Relaxed structures from a DFT study of Mo on W's site in free-standing monolayer WSSe (Janus 2H)

They can include metastable forms and reference structures, such as a clean host or a free molecule. Learned potentials proposed many of the starting structures, and made any amorphous part.

A slab (MoS36Se36W35, charge -1, net moment 1 μB), relaxed in HSE06:
108
Lattice="19.3317 0 0 -9.6658 16.7417 0 0 0 19" pbc="T T F"
Se -0.017 1.844 7.909
Se 3.214 1.854 7.891
Se 6.44 1.858 7.887
Se 9.661 1.861 7.884
Se 12.88 1.864 7.885
Se 16.093 1.87 7.886
Se 1.606 4.639 7.891
Se 4.829 4.647 7.889
Se -1.61 4.653 7.88
Se 8.051 4.652 7.887
Se 11.273 4.653 7.885
Se 14.492 4.656 7.885
Se -3.221 7.44 7.884
Se 0.002 7.439 7.886
Se 3.221 7.438 7.887
Se 6.442 7.442 7.886
Se 9.663 7.444 7.886
Se 12.885 7.445 7.884
Se -4.828 10.229 7.882
Se -1.607 10.229 7.882
Se 1.614 10.229 7.883
Se 4.835 10.234 7.887
Se 8.057 10.237 7.889
Se 11.277 10.236 7.886
Se -6.435 13.016 7.885
Se -3.215 13.017 7.881
Se 0.004 13.019 7.882
Se 3.224 13.021 7.885
Se 6.451 13.032 7.89
Se 9.667 13.032 7.89
Se -8.028 15.797 7.871
Se -4.823 15.807 7.885
Se -1.606 15.809 7.881
Se 1.612 15.812 7.883
Se 4.831 15.81 7.879
Se 8.06 15.835 7.908
W 9.665 -0.001 9.576
W 16.067 0.028 9.585
W 1.607 2.785 9.585
W 4.828 2.784 9.58
W 8.051 2.79 9.578
W 11.269 2.793 9.577
W 14.489 2.797 9.58
W 17.675 2.814 9.586
W -3.217 5.584 9.577
W -0.004 5.582 9.58
W 3.219 5.578 9.58
W 6.441 5.582 9.579
W 9.663 5.582 9.578
W 12.881 5.587 9.577
W -4.832 8.373 9.576
W -1.61 8.372 9.576
W 1.611 8.373 9.578
W 4.833 8.371 9.579
W 8.052 8.373 9.579
W 11.275 8.375 9.577
W -6.434 11.156 9.577
W -3.217 11.159 9.575
W 0.005 11.159 9.575
W 3.221 11.161 9.577
W 6.445 11.165 9.58
W 9.669 11.169 9.58
W -8.037 13.95 9.581
W -4.82 13.945 9.576
W -1.606 13.948 9.574
W 1.611 13.95 9.575
W 4.831 13.955 9.579
W 8.057 13.959 9.585
Mo -9.586 16.696 9.592
W -6.433 16.727 9.581
W -3.212 16.736 9.577
W 3.222 16.736 9.576
S -0.019 1.855 11.091
S 3.218 1.851 11.105
S 6.443 1.856 11.103
S 9.662 1.859 11.102
S 12.877 1.86 11.101
S 16.087 1.874 11.113
S 1.606 4.647 11.106
S 4.83 4.647 11.104
S -1.615 4.663 11.113
S 8.052 4.651 11.103
S 11.273 4.653 11.103
S 14.494 4.661 11.101
S -3.221 7.443 11.102
S 0 7.444 11.103
S 3.22 7.441 11.104
S 6.442 7.442 11.105
S 9.664 7.444 11.103
S 12.886 7.446 11.102
S -4.826 10.229 11.103
S -1.607 10.23 11.101
S 1.612 10.231 11.104
S 4.833 10.233 11.103
S 8.056 10.236 11.103
S 11.28 10.235 11.103
S -6.428 13.012 11.103
S -3.213 13.016 11.102
S 0.003 13.019 11.101
S 3.22 13.021 11.102
S 6.445 13.028 11.105
S 9.672 13.03 11.105
S -8.007 15.784 11.129
S -4.817 15.803 11.103
S -1.605 15.807 11.103
S 1.61 15.81 11.101
S 4.82 15.809 11.113
S 8.05 15.832 11.09

A slab (MoS36Se36W35, charge -1, net moment 1 μB), relaxed in rev-vdW-DF2:
108
Lattice="19.4273 0 0 -9.7137 16.8245 0 0 0 19" pbc="T T F"
Se 0.001 1.866 7.876
Se 3.236 1.867 7.871
Se 6.476 1.87 7.878
Se 9.714 1.869 7.868
Se 12.952 1.87 7.876
Se 16.193 1.868 7.87
Se -1.616 4.672 7.878
Se 1.618 4.672 7.878
Se 4.858 4.672 7.878
Se 8.096 4.673 7.872
Se 11.332 4.674 7.871
Se 14.57 4.673 7.877
Se -3.236 7.479 7.875
Se 0.001 7.479 7.866
Se 3.237 7.478 7.877
Se 6.477 7.477 7.868
Se 9.714 7.477 7.872
Se 12.952 7.477 7.868
Se -4.855 10.282 7.876
Se -1.618 10.282 7.87
Se 1.618 10.282 7.87
Se 4.856 10.282 7.876
Se 8.097 10.281 7.878
Se 11.332 10.282 7.877
Se -6.476 13.088 7.879
Se -3.236 13.085 7.866
Se 0 13.084 7.869
Se 3.237 13.084 7.866
Se 6.477 13.088 7.877
Se 9.714 13.089 7.871
Se -8.099 15.892 7.877
Se -4.859 15.889 7.879
Se -1.618 15.888 7.876
Se 1.619 15.888 7.875
Se 4.859 15.888 7.877
Se 8.098 15.891 7.876
Mo 0 0 9.59
W 3.234 0.006 9.591
W 6.477 -0.001 9.589
W 9.714 0.007 9.587
W 12.951 -0.001 9.587
W 16.193 0.005 9.589
W 1.623 2.798 9.591
W 4.849 2.799 9.59
W 8.103 2.803 9.587
W 11.325 2.804 9.586
W 14.579 2.799 9.589
W 17.806 2.798 9.59
W -3.237 5.609 9.588
W 0.001 5.619 9.589
W 3.238 5.608 9.589
W 6.48 5.614 9.587
W 9.714 5.608 9.587
W 12.948 5.615 9.586
W -1.61 8.413 9.585
W 1.611 8.413 9.586
W 4.864 8.408 9.588
W 8.092 8.405 9.587
W 11.337 8.406 9.587
W 14.565 8.408 9.587
W -6.475 11.216 9.588
W -3.232 11.223 9.585
W 0 11.216 9.585
W 3.233 11.223 9.585
W 6.475 11.216 9.588
W 9.714 11.226 9.59
W -4.847 14.015 9.589
W -1.622 14.012 9.585
W 1.623 14.013 9.585
W 4.848 14.015 9.588
W 8.102 14.02 9.59
W 11.326 14.021 9.591
S 0.001 1.875 11.128
S 3.237 1.868 11.134
S 6.477 1.87 11.126
S 9.714 1.869 11.131
S 12.951 1.87 11.124
S 16.192 1.868 11.132
S -1.617 4.675 11.125
S 1.618 4.675 11.126
S 4.859 4.673 11.126
S 8.096 4.673 11.127
S 11.333 4.673 11.127
S 14.569 4.673 11.124
S -3.236 7.48 11.124
S 0 7.481 11.132
S 3.237 7.48 11.125
S 6.477 7.477 11.131
S 9.714 7.477 11.127
S 12.952 7.477 11.131
S -4.853 10.281 11.124
S -1.617 10.282 11.126
S 1.618 10.282 11.126
S 4.854 10.281 11.124
S 8.096 10.28 11.125
S 11.332 10.28 11.125
S -6.473 13.087 11.126
S -3.234 13.084 11.132
S 0.001 13.084 11.126
S 3.235 13.084 11.131
S 6.474 13.086 11.125
S 9.713 13.088 11.134
S -8.091 15.888 11.128
S -4.856 15.887 11.126
S -1.616 15.886 11.124
S 1.618 15.887 11.124
S 4.857 15.887 11.125
S 8.09 15.887 11.127
